According to r²SCAN, Cs2 F6 K1 Sb1 [Fm-3m] has a crystallographic density D_x of 4.233 g/cm^3, a mean nearest-neighbor separation of 2.457 Å, an a-axis lattice constant of 9.467 Å and a mean Sb-site bond distance (CN = 6) of 2.189 Å.